Computed values

4H-SiC (space group P63mc), F on C's site next to vanadium (V, which isn't a vacancy) on Si's site, 4H polytype, charge 0, spin 1, on the hexagonal site of Si and the quasi-cubic site of C, about Cs symmetry, nucleus: C with 3 Si at 1.85 to 1.86 Å and 1 V at 1.99 Å, 1.99 Å from the atom with the most spin; HSE06; principal ¹³C hyperfine coupling constant of smallest magnitude -12.5 MHz; A(¹³C) principal value (second largest in magnitude) -12.6 MHz; largest-magnitude principal component of the carbon-13 HFC tensor -13.9 MHz; core contribution to A_iso(¹³C) 2.12 MHz
cubic diamond (C), (Al_{C} + O_{C}) complex, charge 0, spin 1/2, about Cs symmetry, nucleus: C with 4 C at 1.53 to 1.55 Å, 2.32 Å from the atom with the most spin, mean of 2 alike; HSE06; principal ¹³C hyperfine coupling constant of smallest magnitude 37.4 MHz; A(¹³C) principal value (second largest in magnitude) 37.7 MHz; largest-magnitude principal component of the carbon-13 HFC tensor 52.7 MHz; core contribution to A_iso(¹³C) -4.28 MHz